Calculated properties

crystal, case, theory, remark, result
"solid Ta(C15H28N3)2(C3H9NSi)(NMe2) (C15H28N3 has SMILES CN(C)C(=NC1CCCCC1)[N-]C1CCCCC1, C3H9NSi has SMILES C[Si](C)(C)[N-2])", "molecular crystal, space group P21/c, Z = 4 in the primitive cell", PBE0-D4//rev-vdW-DF2, the same calculation in rev-vdW-DF2 missed its lab check on differences between like compounds, "E_sub (no ZPE or thermal corrections) 153.1 kJ mol⁻¹; ΔH_subl at 298 K (est., static energy less 2RT) 148.1 kJ mol⁻¹; D4 vdW part of the vibrationless sublimation energy 188.7 kJ mol⁻¹"
solid Li(hmds)(C5H13NO) (C5H13NO has SMILES COCCN(C)C), "P21/c molecular crystal, primitive cell of 4 formula units, disorder represented by an ordered model", r2SCAN+rVV10//rev-vdW-DF2, the same calculation in rev-vdW-DF2 missed its lab check on differences between like compounds, "E_sub (no ZPE or thermal corrections) 115.8 kJ mol⁻¹; ΔH_subl at 298 K (est., static energy less 2RT) 110.8 kJ mol⁻¹"
solid CoGa2(C5H10O2)2(tBu)4 (C5H10O2 has SMILES CC(C)(C[O-])C[O-]), "P-1 molecular crystal, primitive cell of 3 formula units, disorder represented by an ordered model", rev-vdW-DF2, this method missed its lab check on differences between like compounds; this functional's sublimation energies depend on the pseudopotentials, "E_sub (no ZPE or thermal corrections) 144.3 kJ mol⁻¹; ΔH_subl at 298 K (est., static energy less 2RT) 139.4 kJ mol⁻¹; crystal dissociation energy into unrelaxed monomers 153.6 kJ mol⁻¹; conformational energy change from the in-crystal to the relaxed gas-phase geometry -9.3 kJ mol⁻¹"
solid Zr(C6H6NO)2(OiPr)2 (C6H6NO has SMILES Cc1cccc([O-])n1), "molecular solid, space group: P21/c, formula units per primitive cell: 8, packing: hypothetical, from the Ti analog", rev-vdW-DF2, this method missed its lab check on differences between like compounds; this functional's sublimation energies depend on the pseudopotentials, "E_sub (no ZPE or thermal corrections) 132.2 kJ mol⁻¹; ΔH_subl at 298 K (est., static energy less 2RT) 127.3 kJ mol⁻¹; crystal dissociation energy into unrelaxed monomers 142.8 kJ mol⁻¹; conformational energy change from the in-crystal to the relaxed gas-phase geometry -10.6 kJ mol⁻¹"